Simulation summary

Aluminum-site molybdenum (Mo_Al) in Al1 Co2 Si2 [P-3m1, no. 164] (on 1 of 6 sublattice sites) was studied in MACE-MPA-0 (machine-learned potential), where its substitution energy equals 2.36 eV.